Calculated properties

When a neutral Sn vacancy in Nb1 S4 Sn1 (#10) (24-site supercell) is calculated with PBE+D3(BJ), the average nearest-neighbor outward relaxation at the defect site is -0.020 Å and the maximum host-atom displacement is 0.280 Å.

When a (010)-oriented Ge1 O4 Si1 surface (#7) (21.4 Å thick film) is calculated with WC, the electron affinity χ is 5.04 eV.

We ran GFN1-xTB (tight binding) on a Sb substitutional on Ge (site 2 of 4) in C1 Ge7 Si8 (#38) (7.14% Sb doping) and found that its DOS within ~0.4 eV of E_F is 0.104 states/eV per atom.

We ran DFT (PBEsol) on a (11-20)-oriented As5 Ga3 In2 surface (#160) (4.1 Å thick film) and found that its ionization energy is 5.21 eV.

When a (100)-oriented C54 TiSi2 surface (#70) (4.8 Å thick film) is calculated with optB88-vdW (remark: doubtful: it includes the strain energy of another functional's geometry), the surface energy per unit area is 2.01 J/m2.

We ran DFT (PBE) on a Ga substitutional on Al (next to 6 Al, 2 Co, 2 Rh and 4 Ru) in Al6 Co1 Rh1 Ru4 (#99) (8.33% Ga doping) (remark: doubtful) and found that its DOS within ~0.4 eV of E_F is 0.537 states/eV per atom.

When the (11-20) surface of In2PAs (P3m1) (6.3 Å film) is calculated with optB88-vdW, the electron affinity χ is 4.17 eV.

We ran DFT (LDA) on a neutral Mo vacancy in La2TiMoN4 (P-6m2) (32-atom cell, from the pure elements) (remark: doubtful: it includes the strain energy of another functional's geometry) and found that its defect formation enthalpy ΔH_f is 5.75 eV.